HSE06 run on TlHBr2 (100) (I4/mcm, tetragonal), film thickness 7.3 Å finished: calculated Eg = 3.88 eV
r2SCAN run on BaMo3Se3 (P63/m), (10-10) surface, 7.7 Å film finished: calculated Eg = 0.00 eV
HSE03 run on SrCaSi (P4/nmm, tetragonal) finished: calculated Eg = 0.71 eV
HSE06 run on ZrCuGa (P-6m2) finished: calculated Eg = 0.00 eV
r2SCAN run on YLuSb2O8 (C2, monoclinic) finished: calculated Eg = 2.92 eV
HSEsol run on ZnSeF (C2) finished: calculated Eg = 2.78 eV
HSE06 run on Zr3B4 (Immm), (100) surface, 8.0 Å film finished: calculated Eg = 0.00 eV
r2SCAN+SOC run on Ti3GeC (110) (Cmcm, orthorhombic), film thickness 12.1 Å finished: calculated Eg = 0.00 eV
PBEsol+DMFT run on Cr3C2 (Cmcm), (110) surface, 8.0 Å film finished: calculated Eg = 0.00 eV; vs measured: bulk Cr3C2 (Pnma): band gap 0 eV (metallic, no gap)
PBEsol run on ordered Hg0.6Zn0.4Te (11-20) (R3m, rhombohedral), film thickness 9.0 Å finished: calculated Eg = 0.98 eV
HSE06 run on AuSn4Sb (001) (C2/c, monoclinic), film thickness 8.8 Å finished: calculated Eg = 0.00 eV
PBEsol+DMFT run on NiTa2O6 (P42/mnm), (100) surface, 9.5 Å film finished: calculated Eg = 3.38 eV
HSE06 run on Ag2AuVTe4 (P-42m) finished: calculated Eg = 1.12 eV
HSE06 run on SrRh2As2 (P21/c), (001) surface, 4.2 Å film finished: calculated Eg = 0.00 eV
LDA run on Ir2NiGe4, (001)-oriented film, thickness t ≈ 11 Å (ordered-cell indices), Pt substitution at the outermost Ir sites finished: calculated Eg = 0.00 eV
r2SCAN+rVV10 run on SrNi4In2 (I4/mcm), (101) surface, 11.0 Å film finished: calculated Eg = 0.00 eV
sX-LDA run on CoFCl (P21/m), sheet, 1 layer finished: calculated Eg = 6.08 eV
r2SCAN run on V2CdCl6 (C2/m, monoclinic), nanosheet, number of layers: 1 (remark: not the ground state) finished: calculated Eg = 2.29 eV
HSEsol run on CoCrAs2 (100) (Pmn21, orthorhombic), film thickness 3.5 Å finished: calculated Eg = 0.00 eV
PBEsol+DMFT run on Ru2IrSi3 (P4/mmm, tetragonal) finished: calculated Eg = 0.00 eV
DD-PBE0 run on Sr6As2PAt3 (C2/m, monoclinic) finished: calculated Eg = 2.30 eV
HISS run on Bi2AsS2 (C2/m), (010) surface, 8.1 Å film (remark: doubtful: the gap is so narrow that the bands may be crossed or inverted) finished: calculated Eg = 0.03 eV
r2SCAN run on TlInTe (Cmc21, orthorhombic) finished: calculated Eg = 0.00 eV
r2SCAN+D4 run on Al3P2Sb (Imm2), (100) surface, 12.1 Å film finished: calculated Eg = 1.34 eV